Compound & Symmetry & System & Functional & Remark & Highest-frequency Γ mode without LO–TO splitting [cm-1] \\
\hline
K4Na2PSb & P-6m2 & - & PBEsol & without LO-TO splitting & 177 \\
Hf2OSi & P63/mmc & (0001) in-plane biaxial strain of +1.5% & r2SCAN & without LO-TO splitting & 444 \\
Mo-W compound Mo3W & Fm-3m & - & HSE06 & without LO-TO splitting & 238 \\
calcium selenide CaSe3 & Pc & - & PET-OMAD-S (machine-learned potential) & without LO-TO splitting & 248 \\
ZrSn2S4Se2 & Cm & - & LDA & without LO-TO splitting & 332 \\
CdGa2O4 & P-42m & +2.4% biaxial strain in the (001) plane, other dimensions held & r2SCAN & without LO-TO splitting & 661 \\
Be2PN3 & Cmc21 & at 5 GPa & PBEsol & without LO-TO splitting & 1033 \\
In4Co4BiSb3 & P-43m & -1% uniaxial strain along [110] & PET-OMat-S (machine-learned potential) & without LO-TO splitting & 188 \\
Sc-Ni-Al compound ScNi2Al & P63/mmc & - & PBEsol & without LO-TO splitting & 355 \\
vanadium indium oxide VInO3 & R-3 & - & HSE06 & without LO-TO splitting & 663 \\
B19 TiNi & Pmma & - & EAM (force field) & doubtful: it relaxed to a cell whose proportions differ from the given one's by over 8%; without LO-TO splitting & 307 \\
L12 Co3Ta & Pm-3m & (111) in-plane biaxial strain of +0.8% & PBEsol & without LO-TO splitting & 264 \\
Ti-Zn-Hg compound Ti4Zn3Hg & I4/mmm & - & MACE-MPA-0 (machine-learned potential) & without LO-TO splitting & 261 \\
hafnium gallium carbide Hf6Ga2C & P4/mmm & - & r2SCAN & without LO-TO splitting & 618 \\
Be2Hg2ZnS5 & I-4m2 & -1.2% uniaxial strain along [110] & PBEsol & without LO-TO splitting & 567 \\
fluorite-type PtSn2 & - & - & r2SCAN & without LO-TO splitting & 143 \\
Mg2Cd3HgTe6 & P3m1 & - & r2SCAN & without LO-TO splitting & 271 \\
TaO & Fm-3m & - & HSE06 & without LO-TO splitting & 239 \\
Ti-Ag compound Ti2Ag & I4/mmm & uniaxially strained by +2% along [100], zero transverse strain & MACE-MPA-0 (machine-learned potential) & without LO-TO splitting & 276 \\
K-Mg-Bi compound KMgBi & P4/nmm & - & r2SCAN & without LO-TO splitting & 252 \\
AlBSb2 & P-4m2 & - & PET-OMat-S (machine-learned potential) & without LO-TO splitting & 518 \\
Zr-Pt-Zn compound ZrPtZn2 & F-43m & - & PBEsol & without LO-TO splitting & 210 \\
Cu3Au-type Ir3V & - & +1.5% [001] uniaxial strain & SevenNet-l3i5 (machine-learned potential) & without LO-TO splitting & 170 \\
CsCdAs & P4/nmm & - & PBEsol & without LO-TO splitting & 168 \\
Mo-Ni compound MoNi & Pmma & shear strain of +2.25% between the [001] and [100] directions & HSE06 & without LO-TO splitting & 259 \\
GeO8TiZr2 & Imm2 & - & PBEsol & without LO-TO splitting & 796 \\
lithium bismuth titanium oxide LiBiTi2O6 & P4mm & - & PBEsol & without LO-TO splitting & 794 \\
InAl4P3As2 & Imm2 & -2.4% biaxial strain in the (001) plane & r2SCAN & without LO-TO splitting & 460 \\
Mo-Ru-Al compound Mo2RuAl & Immm & - & PBEsol & without LO-TO splitting & 346 \\
Ni-Sn compound NiSn & P63/mmc & with the lattice vectors of IrSn & PET-OMat-S (machine-learned potential) & without LO-TO splitting & 154 \\
scandium palladium silicide ScPdSi & P63/mmc & - & PET-MAD-S 1.6 (machine-learned potential) & without LO-TO splitting & 351 \\
iron cobalt germanide Fe3Co4Ge & P4/mmm & under 8 GPa & PBEsol & without LO-TO splitting & 326 \\